Pa3ThO8 [No. 166] by DFT (r2SCAN) → 6d orbital population per Th atom (occupied states) 1.3, mean energy of the filled thorium 6d states measured from the Fermi level -6.92 eV, 5f orbital population per Th atom (occupied states) 0.7, mean energy of the filled thorium 5f states measured from the Fermi level -5.59 eV, 6d orbital population per Pa atom (occupied states) 1.4, mean energy of the filled protactinium 6d states measured from the Fermi level -7.07 eV
V3Ag2TeS6 [No. 38] by DFT (r2SCAN) → 4d orbital population per Ag atom (occupied states) 9.8, mean energy of the filled silver 4d states measured from the Fermi level -3.99 eV, 3d orbital population per V atom (occupied states) 3.9, mean energy of the filled vanadium 3d states measured from the Fermi level -2.40 eV, 5s orbital population per Te atom (occupied states) 1.9, mean energy of the filled tellurium 5s states measured from the Fermi level -11.05 eV
C10H18N2O5 [No. 4] by r2SCAN+rVV10 → 2p orbital population per C atom (occupied states) 2.6, centroid of the occupied C 2p PDOS (E_VBM = 0) -4.56 eV, 1s orbital population per H atom (occupied states) 0.6, centroid of the occupied H 1s PDOS (E_VBM = 0) -5.17 eV, 2p orbital population per O atom (occupied states) 4.7, centroid of the occupied O 2p PDOS (E_VBM = 0) -2.93 eV
Mg2K3F7 [No. 139] by DFT (r2SCAN) → 3p orbital population per K atom (occupied states) 6.0, centroid of the occupied K 3p PDOS (E_VBM = 0) -9.42 eV, 2p orbital population per F atom (occupied states) 5.8, centroid of the occupied F 2p PDOS (E_VBM = 0) -1.06 eV